Computed values

Task: estimate the transition-state theory on HSE06-D3(BJ)//r²SCAN+rVV10 result for the reaction O-[C3H9Si]* + Hf(NMe2)4 → O-Hf(NMe2)3* + [C3H9Si]NMe2 (Hf(NMe2)4 = tetrakis(dimethylamido)hafnium) at a full inhibitor layer of (dimethylamino)trimethylsilane (bound by SiMe3(NMe2) + H* → SiC3H9* + C2H7N; 3.0 per nm²) on hydroxylated monoclinic ZrO2(-111), with 4.5 bridging OH per nm² (1.33 nm² cell, gas at 10 Pa) (remark: not checked against measurements; from a constrained structure, not a true saddle; with estimated vibrations).
Answer: log k (base 10, k in s⁻¹) for the surface reaction from the adsorbed state at 250 °C -33.3

Task: estimate the transition-state theory on ωB97M-V//r²SCAN+rVV10 result for the reaction MoOF4 → MoOF3* + F* at a full inhibitor layer of acetic acid (bound by AcOH + OH* → C2H3O2* + H2O; 3.4 per nm²), less one molecule per cell, on non-crystalline SiO2 with 4.1 surface OH groups per square nanometer (supercell area 1.45 nm², p_gas = 10 Pa) (remark: not checked against measurements; one patch of a glass that a learned potential made; the slab has a lower form; with estimated vibrations).
Answer: log k (base 10, k in s⁻¹) for the surface reaction from the adsorbed state at 400 °C 1.7

Q: What does transition-state theory on rev-vdW-DF2//r²SCAN+rVV10 give for the reaction Mo(cht)(CO)3 → Mo(cht)(CO)2* + CO (Mo(cht)(CO)3 = tricarbonyl(cycloheptatriene)molybdenum) at a full inhibitor layer of aniline (bound by aniline + OH* → C6H6N* + H2O; 4.5 per nm²) on amorphous Al2O3 with 7.2 OH per nm² (1.11 nm² cell, gas at 10 Pa) (remark: not checked against measurements; a structure isn't fully relaxed; from a constrained structure, not a true saddle; one patch of a glass that a learned potential made; other bonds change too; the slab has a lower form; with estimated vibrations)?
A: The log k (base 10, k in s⁻¹) for the surface reaction from the adsorbed state at 250 °C is -73.9.

Task: estimate the transition-state theory on rev-vdW-DF2//r²SCAN+rVV10 result for the reaction Mo(CO)6 → Mo(CO)5* + CO at a full inhibitor layer of pivalic acid (bound by tBuCOOH + NH2* → C5H9O2* + NH3; 3.4 per nm²), less one molecule per cell, on amorphous Si3N4 with 4.3 NH2 and 4.3 NH per nm² (1.16 nm² cell, gas at 10 Pa) (remark: not checked against measurements; its edge-sharing tetrahedra may be unusually reactive; one patch of a glass that a learned potential made; the slab has a lower form; with estimated vibrations).
Answer: log k (base 10, k in s⁻¹) for the surface reaction from the adsorbed state at 250 °C -5.7

Q: What does transition-state theory on optB88-vdW//r²SCAN+rVV10 give for the reaction [CHO2]* + HfCp(NMe2)3 → NMe2* + [CHO2]Hf(C5H5)(NMe2)2* (HfCp(NMe2)3 = (cyclopentadienyl)tris(dimethylamido)hafnium) at a full inhibitor layer of HCOOH (bound by HCOOH → CHO2* + ½ H2; 7.4 per nm²), less one molecule per cell, on clean W(110) surface (supercell area 1.48 nm², p_gas = 10 Pa) (remark: not checked against measurements; an unconfirmed saddle; with estimated vibrations)?
A: The log k (base 10, k in s⁻¹) for the surface reaction from the adsorbed state at 250 °C is -17.6.

Task: estimate the transition-state theory on optB88-vdW//r²SCAN+rVV10 result for the reaction Ru(dmbd)(CO)3 → Ru(dmbd)(CO)3* (between the inhibitors; Ru(dmbd)(CO)3 = tricarbonyl(2,3-dimethylbutadiene)ruthenium) at a full inhibitor layer of (dimethylamino)trimethylsilane (bound by SiMe3(NMe2) → SiC5H14N* + ½ H2; 1.9 per nm²) on clean Ru(0001) surface (supercell area 1.57 nm², p_gas = 10 Pa) (remark: not checked against measurements; from a constrained structure, not a true saddle; the inhibitors move aside, over an unknown barrier; the top may be a constrained point on the way into the layer; with estimated vibrations).
Answer: log k (base 10, k in s⁻¹) for the surface reaction from the adsorbed state at 250 °C 1.3

Task: estimate the transition-state theory on rev-vdW-DF2//r²SCAN+rVV10 result for the reaction HfCp(OMe)3 → Hf(C5H5)(OMe)2* + OMe* (with one of the surface's OH pulled off it and onto the Hf, so that the unit has no bond to the surface; HfCp(OMe)3 = (cyclopentadienyl)trimethoxohafnium) on Cu2O(100) surface bearing 5.6 bridging OH groups per nm², representing the native oxide of copper (supercell area 1.43 nm², p_gas = 10 Pa) (remark: this method missed its lab check on sticking probabilities; with estimated vibrations).
Answer: log k (base 10, k in s⁻¹) for the surface reaction from the adsorbed state at 250 °C 9.1

Task: estimate the transition-state theory on ωB97M-V//r²SCAN+rVV10 result for the reaction O-H* + MoOF4 → O-MoF4(OH)* on amorphous Ta2O5 with 4.7 OH per nm² (1.27 nm² cell, gas at 10 Pa) (remark: r2SCAN+rVV10 missed its lab check on sticking probabilities; a lower path may exist; a proton moves first, over the path's highest saddle; includes a surface proton's move; one patch of a glass that a learned potential made; other bonds change too; the slab has a lower form).
Answer: log k (base 10, k in s⁻¹) for the surface reaction from the adsorbed state at 250 °C 7.6

Task: estimate the transition-state theory on rev-vdW-DF2//r²SCAN+rVV10 result for the reaction [C6H6N]* + Hf(OtBu)4 → OtBu* + [C6H6N]Hf(OtBu)3 (Hf(OtBu)4 = tetrakis(tert-butoxo)hafnium) at a full inhibitor layer of aniline (bound by aniline + OH* → C6H6N* + H2O; 4.2 per nm²), less one molecule per cell, on non-crystalline HfO2 with 6.7 surface OH groups per square nanometer (supercell area 1.19 nm², p_gas = 10 Pa) (remark: not checked against measurements; an unconfirmed saddle; crowded by its periodic images; one patch of a glass that a learned potential made; with estimated vibrations).
Answer: log k (base 10, k in s⁻¹) for the surface reaction from the adsorbed state at 250 °C -8.6

Task: estimate the transition-state theory on optB88-vdW//r²SCAN+rVV10 result for the reaction Hf(NMe2)4 → C8H23HfN4* + H* (by C-H scission; Hf(NMe2)4 = tetrakis(dimethylamido)hafnium) at a full inhibitor layer of butanethiol (bound by BuSH → C4H9S* + ½ H2; 6.1 per nm²) on bare Co(0001) (1.47 nm² cell, gas at 10 Pa) (remark: not checked against measurements; a surface atom is drawn up, over an unknown barrier; from a constrained structure, not a true saddle; with estimated vibrations).
Answer: log k (base 10, k in s⁻¹) for the surface reaction from the adsorbed state at 250 °C -39.5

Task: estimate the transition-state theory on rev-vdW-DF2//r²SCAN+rVV10 result for the reaction MoOF4 → MoOF3* + F* at a full inhibitor layer of butanethiol (bound by BuSH → C4H9S* + ½ H2; 5.9 per nm²), less one molecule per cell, on clean Mo(110) surface (supercell area 1.54 nm², p_gas = 10 Pa) (remark: not checked against measurements; from a constrained structure, not a true saddle; the adsorbed precursor is ionized, so this holds only at about one per cell; the inhibitors move aside, over an unknown barrier; the top may be a constrained point on the way into the layer; with estimated vibrations).
Answer: log k (base 10, k in s⁻¹) for the surface reaction from the adsorbed state at 400 °C 8.2

Task: estimate the transition-state theory on optB88-vdW//r²SCAN+rVV10 result for the reaction ZnEt2 → C4H9Zn* + H* (by C-H scission, with the H going to the surface's N; ZnEt2 = diethylzinc) on pristine (100) surface of TiN (supercell area 1.16 nm², p_gas = 10 Pa) (remark: r2SCAN+rVV10 missed its lab check on sticking probabilities; with estimated vibrations).
Answer: log k (base 10, k in s⁻¹) for the surface reaction from the adsorbed state at 250 °C 0.4

Task: estimate the transition-state theory on HSE06-D3(BJ)//r²SCAN+rVV10 result for the reaction [C2H3O2]* + MoCl5 → Cl* + [C2H3O2]MoCl4* at a full inhibitor layer of acetic acid (bound by AcOH + OH* → C2H3O2* + H2O; 5.7 per nm²), less one molecule per cell, on wurtzite CoO(0001) with 5.7 bridging OH per nm² (a model of cobalt's native oxide) (1.40 nm² cell, gas at 10 Pa) (remark: not checked against measurements; from a constrained structure, not a true saddle; its electronic state is in doubt; with estimated vibrations).
Answer: log k (base 10, k in s⁻¹) for the surface reaction from the adsorbed state at 400 °C 9.2

Task: estimate the transition-state theory on optB88-vdW//r²SCAN+rVV10 result for the reaction [C6H6N]* + Ru(tmm)(CO)3 → [C6H6N]Ru(tmm)(CO)2* + CO (Ru(tmm)(CO)3 = tricarbonyl(trimethylenemethane)ruthenium) at a full inhibitor layer of aniline (bound by aniline + OH* → C6H6N* + H2O; 2.7 per nm²), less one molecule per cell, on non-crystalline TiO2 with 4.1 surface OH groups per square nanometer (supercell area 1.46 nm², p_gas = 10 Pa) (remark: not checked against measurements; from a constrained structure, not a true saddle; one patch of a glass that a learned potential made; with estimated vibrations).
Answer: log k (base 10, k in s⁻¹) for the surface reaction from the adsorbed state at 250 °C -4.7

Q: What does transition-state theory on rev-vdW-DF2//r²SCAN+rVV10 give for the reaction AlMe2(OiPr) → C5H12AlO* + H* (by C-H scission; AlMe2(OiPr) = isopropoxodimethylaluminium) at a full inhibitor layer of butanethiol (bound by BuSH → C4H9S* + ½ H2; 6.1 per nm²), less one molecule per cell, on bare Cu(111) (1.48 nm² cell, gas at 10 Pa) (remark: not checked against measurements; an unconfirmed saddle; the inhibitors move aside, over an unknown barrier; with estimated vibrations)?
A: The log k (base 10, k in s⁻¹) for the surface reaction from the adsorbed state at 250 °C is -0.1.